crystal & space group & case & method & remark & result \\
\hline
NbN & P-6m2 & Ta on Nb's site, rich limits set by the pure elements or spontaneous vacancies, ignoring other compounds & optB86b-vdW on r2SCAN geometries & not checked against measurements & solution energy of Ta under Nb-rich conditions, relative to bulk Ta -0.02 eV; solution energy of Ta under N-rich conditions, relative to bulk Ta -2.69 eV \\
single interstitial Si atom in a-Ru50Ti50 & - & geometry-optimized from the largest cavities, site average & RPBE on r2SCAN geometries & not checked against measurements; a learned potential made the glass; the glass settled further at some sites & E_sol (ref. bulk Si) -1.06 eV \\
W & Pm-3n & S trapped at a vacancy, the lowest of the inequivalent W sites, S next to 8 W, including the vacancy's formation, S taken from S2 gas & PBEsol on rescaled r2SCAN geometries & not checked against measurements & dissolution energy neglecting zero-point vibrations 0.89 eV; dissolution energy with r2SCAN zero-point correction 0.91 eV \\
WN & Pm-3m & C bound to the W vacancy, C adjacent to 5 W, including the cost of creating the vacancy, CH4 as C source with H2 as by-product, elemental reservoir for the removed W & DFT-r2SCAN & not checked against measurements & dissolution energy neglecting zero-point vibrations 4.53 eV; zero-point-corrected energy of solution ΔE_sol 3.99 eV \\
TaB2 & P6/mmm & Ge on Ta's site & optB86b-vdW on r2SCAN geometries & not checked against measurements & dissolution energy of Ge with elemental bulk Ge and Ta as reference states 4.51 eV \\
Mo2C & Pbcn & S at an interstitial site, preferred site, S chemical potential from S2(g) & r2SCAN+rVV10 on rescaled r2SCAN geometries & not checked against measurements; the lowest interstitial has a host atom off its site, which may take a high barrier to reach; in the undisturbed crystal it would dissolve less, bind to vacancies more strongly and perhaps move faster & dissolution energy neglecting zero-point vibrations 2.20 eV; dissolution energy with r2SCAN zero-point correction 2.25 eV \\
RhSi & Pnma & interstitial Na & optB86b-vdW on r2SCAN geometries & not checked against measurements; it pushes an atom of Si off its site & dissolution energy of Na, referenced to bulk Na 4.35 eV \\
Ta2C & P-3m1 & substitutional Cd on the Ta site, chemical-potential range limited by precipitation of the pure elements or by vacancies forming spontaneously, without other compounds as competing phases & optB86b-vdW on r2SCAN geometries & not checked against measurements & solution energy of Cd under Ta-rich conditions, relative to bulk Cd 3.69 eV; solution energy of Cd under C-rich conditions, relative to bulk Cd 2.69 eV \\